First-principles data

| formula | space group | method | remark | enthalpy of formation [eV atom⁻¹] | experiment |
|---|---|---|---|---|---|
| Mg6O4SeS | P-3m1 | RPBE | doubtful: it includes the strain energy of another functional's geometry | -1.8 | - |
| Sn2SSe | Amm2 | r2SCAN+rVV10 | doubtful: it includes the strain energy of another functional's geometry | -0.5 | - |
| RuTaO4 | P21/c | GGA-PBE | doubtful: it includes the strain energy of another functional's geometry | -1.9 | - |
| CaSrTi2O6 | P4/mmm | SevenNet-0 (machine-learned potential) | - | -3.2 | - |
| Sr2ZrSnO6 | Pmm2 | GGA-PBEsol | - | -2.8 | - |
| α-MoSi2 | I4/mmm | GGA-PBEsol | - | -0.6 | formation enthalpy = -132 kJ/mol, or -0.456 eV/atom |
| vanadium monophosphide (VP) | Fm-3m | r2SCAN meta-GGA | doubtful | -0.5 | VP (P63/mmc): formation enthalpy = -255.2 kJ/mol, or -1.322 eV/atom (298 K) |
| rhombohedral double perovskite Ba2BiTaO6 | - | DFT-LDA | doubtful: it includes the strain energy of another functional's geometry | -3.0 | - |
| ZrIr4Ag | F-43m | DFT-LDA | - | -0.2 | - |
| Ba2ZrTiO6 | Fm-3m | RPBE | doubtful: it includes the strain energy of another functional's geometry | -3.0 | - |
| D022 TaNi3 | - | SevenNet-l3i5 (machine-learned potential) | - | -0.4 | - |
| ordered Ga0.125Al0.875N | Cm | GGA-PBEsol | - | -1.4 | - |
| SnAl2 | P-3m1 | SCAN | doubtful: it includes the strain energy of another functional's geometry | 0.2 | - |
| ordered FeSe0.5S0.5 | Pmc21 | GGA-PBEsol | - | -0.3 | - |
| IrPtNiAl3 | P4mm | MACE-MPA-0 (machine-learned potential) | - | -0.8 | - |
| Sr2TiFeO6 | Fm-3m | AM05 | doubtful: it includes the strain energy of another functional's geometry | -2.5 | - |